Calculated properties

When Ta4InSnC2 (P-6m2) is calculated with DFT (r2SCAN), the small-sphere absorption in water over the 400–700 nm range is 15 μm²/μm³ and the small-sphere absorption in water over the 700–1350 nm range is 4.9 μm²/μm³.